r2SCAN meta-GGA run on BaCa4Ge3 (P4/mmm) finished: nearest-neighbour Ge–Ge distance = 2.57 Å, distance between the nearest calcium and germanium atoms = 3.08 Å, distance between the nearest barium and germanium atoms = 3.79 Å